DFT results

[PBEsol] α-cristobalite SiO2(101) slab bearing 4.9 single silanols (≡Si-OH) per square nanometer of surface, band of the O-H stretch of OH bonded to Hf and Si (one mode per cell) at the reacting site before the step O-Hf(NEtMe)(OH)2* + H2O → O-Hf(OH)3* + HNEtMe (earlier: Hf(NEtMe)4 binds at O-H and loses NEtMe as HNEtMe, then H2O replaces the grafted group's NEtMe with OH, releasing HNEtMe (twice)), 1.6 nm² supercell (remark: not checked against measurements; rough, from few k-points): IR band intensity per simulation cell (sum over both field directions parallel to the surface) = 180 km/mol